First-principles data

compound, space group, system, method, remark, result
ScNiSn, Pnma, "r2SCAN structure, axes b < a < c", GGA-PBEsol, -, ballistic conductance per area (across the (111) plane) 0.464 ×10¹⁵ S/m²
LiCu2Si, Fm-3m, -, GGA-PBEsol, not checked against measurements, ballistic conductance per area (across the (001) plane) 0.824 ×10¹⁵ S/m²; ballistic conductance per area (across the (110) plane) 0.824 ×10¹⁵ S/m²; ballistic conductance per area (across the (111) plane) 0.844 ×10¹⁵ S/m²; ballistic conductance per area (mean over all planes) 0.831 ×10¹⁵ S/m²
CaRu2P2, I4/mmm, r2SCAN structure, r²SCAN, -, ballistic conductance per area (across the (001) plane) 0.476 ×10¹⁵ S/m²; ballistic conductance per area (across the (100) plane) 0.378 ×10¹⁵ S/m²; ballistic conductance per area (across the (110) plane) 0.360 ×10¹⁵ S/m²; ballistic conductance per area (across the (101) plane) 0.389 ×10¹⁵ S/m²; ballistic conductance per area (across the (111) plane) 0.369 ×10¹⁵ S/m²
LiSrGe2, Pnma, "r2SCAN structure, axes b < a < c", r²SCAN, -, ballistic conductance per area (across the (111) plane) 0.272 ×10¹⁵ S/m²